Calculated properties

Calculations on InGaAl2P2Sb2 (No. 3) with HSE yield an average volume per atom of 25.8 Å³/atom.

With r²SCAN, we obtain for Ni2AgZn (No. 123) an average volume per atom of 12.6 Å³/atom.